Q: What does TASK give for ordered CdBeS0.5Se1.5 (P3m1)?
A: The electron effective mass is 0.26 m_e.

Q: What does PBEsol give for silver aluminum sulfide (AgAlS2) (P3m1) ([1-100]–[0001] shear strain: +1.5%) (remark: doubtful)?
A: The electron effective mass is 0.37 m_e.

Task: estimate the PBEsol result for CdLi2GeS4 (I-42m).
Answer: electron effective mass 0.25 m_e

Task: estimate the HSE06 result for Hg3CdMg2O6 (C2/m).
Answer: electron effective mass 0.45 m_e

Task: estimate the r2SCAN+rVV10 result for Pb6SSeTe4 (Cm) (remark: doubtful).
Answer: electron effective mass 0.21 m_e

Q: What does r2SCAN give for Mn3BeTe4 (P-4m2) (+1.5% [110] uniaxial strain)?
A: The electron effective mass is 2.40 m_e.

Q: What does HSE06+D3(BJ) give for KSbBr4 (C2/m) (remark: doubtful)?
A: The electron effective mass is 0.64 m_e.

Q: What does r2SCAN give for Zn3Se2Te (I-4m2)?
A: The electron effective mass is 0.12 m_e.